First-principles data

HSE06 gives monoclinic CrIBr₂ (C2) (spins alternating (100) planes) a maximum site-projected spin moment of 3.062 μ_B. MACE-MPA-0 (machine-learned potential) gives Ba2PdNiSb2 (P-6m2) (-1.2% biaxial strain in the (0001) plane) a mean atomic volume of 28.9 A^3/atom. HSE06 gives orthorhombic La₂S₂HF (Pmmn) a ΔE relative to the P6̄m2 configuration of -4.186 meV per atom. r2SCAN+D3(BJ) predicts that triclinic C₆Al₂Cl₁₀N₂Se₄ (P1̄) (remark: doubtful) has a conduction-band effective mass of 2.11 m0. r2SCAN predicts that AlB2-type ZrB₂ (-1% uniaxial strain along [0001]) has an average lateral strain of 0.194 %. HSE06 predicts that CsAgBr2 (P4/nmm) has a calculated band-gap energy of 3.01 eV. LDA predicts that tetragonal Ca₂MgAg₄Ga₃ (P4̄m2) has a mean atomic volume of 19.9 A^3/atom. HSE06+D3 predicts that monoclinic InAlCl₆ (C2) (+1.5% uniaxial strain along [100]) has an onset of the high-absorption region (α ≥ 10/μm) of 5.611 eV, a 589 nm reflectivity of 7.885 %, a real refractive index (589 nm) of 1.781, a 589 nm extinction coefficient of 0.000, a real refractive index (193 nm) of 2.009 and a 193 nm extinction coefficient of 0.378. HSE06 gives tetragonal ScB₄As₅ (I4̄) a calculated direct gap E_g,dir of 2.361 eV and a hole effective mass (harmonic mean over directions) of 0.500 m0. GAM gives monoclinic LiSeAsS (Cm) (+1% biaxial strain in the (100) plane) a conduction-band effective mass of 0.18 m0. LDA gives cubic Ti₂Ir (Fd3̄m) a density of states N(E) averaged over approximately E_F ± 0.4 eV of 1.274 states/eV per atom. r2SCAN gives rhombohedral KRuBi₂O₆ (R3) (-3.6% biaxial strain in the (0001) plane) (remark: doubtful) a 589 nm reflectivity of 23.94 %, a real refractive index (589 nm) of 2.514, a 589 nm extinction coefficient of 0.934, a real refractive index (193 nm) of 1.962 and a 193 nm extinction coefficient of 1.608. PET-MAD-S 1.6 (machine-learned potential) gives cubic NbV₄Rh (F4̄3m) (-1.5% uniaxial strain along [001]) an energy difference ΔE with respect to the unstrained lattice of 1.101 meV per atom and a longitudinal stress in uniaxial tension (+) or compression (−) of -1.617 GPa. DD-r2SCANH predicts that trigonal BaHfAs₂O₈ (P3̄m1) has a calculated band-gap energy of 7.48 eV. HISS predicts that cubic Ba₄Pd (Pm3̄m) (on the lattice of Ba4Ni) has a bulk modulus of 17 GPa. TASK gives trigonal Zr₃Pt₂NiSi₃ (P3m1) (on the lattice of Ti3Pt2NiSi3) a hole effective mass (harmonic mean over directions) of 1.280 m0.